Computed values

PBEsol gives the band of the Si-O stretch of OH bonded to Si (mixed with the bend of OH bonded to Si; motion of the slab's own bonds; 5 modes per cell) at the reacting site before the step O-H* + Hf(NEt2)4 → O-Hf(NEt2)3* + HNEt2 on α-cristobalite SiO2(101) with 4.9 single silanols per nm² (1.6 nm² cell) (remark: such values missed their lab check in r2SCAN+rVV10) a harmonic wavenumber (intensity-weighted mean) of 905 cm-1. r2SCAN+rVV10 predicts that a gain peak (mostly the antisymmetric deformation of CH3 bonded to C; the lower in wavenumber of 2 such) in the infrared difference spectrum (after less before, reacting groups only, field normal to the surface, 20 cm-1 line width) of the step O-H* + GaEt3 → O-GaEt2* + C2H6 on hydroxyl-terminated monoclinic HfO2(-111) with 2.3 terminal and 2.3 bridged OH per nm² (computational cell 1.3 nm² in area) (remark: such values missed their lab check in r2SCAN+rVV10; the product may have lower forms) has a harmonic wavenumber of 1470 cm-1. rev-vdW-DF2 gives the band of the N-H stretch of weakly hydrogen-bonded NH bonded to two Si (2 modes per cell) at the reacting site before the step Ru(chd)(CO)3 → Ru(chd)(CO)2* + CO (chd = 1,3-cyclohexadiene) on β-Si3N4(0001) with 6.0 NH2 and 6.0 NH per nm² (1.5 nm² cell) (remark: such values missed their lab check in r2SCAN+rVV10) a harmonic wavenumber (intensity-weighted mean) of 3260 cm-1. PBEsol predicts that the band of the bend of OH bonded to Ga and In (the 2nd highest in wavenumber of 3 such; one mode per cell) at the reacting site after the step O-H* + O-AlCl2* → (O)2AlCl* + HCl (earlier: AlCl3 monomer binds at O-H and loses Cl as HCl) on OH-terminated amorphous InGaZnO4 (6.9 OH nm⁻²) (computational cell 1.2 nm² in area) (remark: such values missed their lab check in r2SCAN+rVV10; one small patch, and a learned potential made the glass; other bonds also changed, which the equation doesn't show; the product may have lower forms) has a harmonic wavenumber of 987 cm-1.